Cd1 O2 Sn1 (Pmn2$_{1}$, orthorhombic) | SevenNet-0 (machine-learned potential) | formation enthalpy -1.04 eV/atom